Calculated properties

Q: What does PET-OMat-S (machine-learned potential) give for Pd<sub>5</sub>Ag<sub>4</sub> (I4/mmm)?
A: The compression modulus is 128 GPa.

Task: estimate the DFT (r2SCAN) result for bismuth (I4/mmm).
Answer: compression modulus 55 GPa
When Bi (R-3m) is measured, the bulk modulus is 32.6 GPa.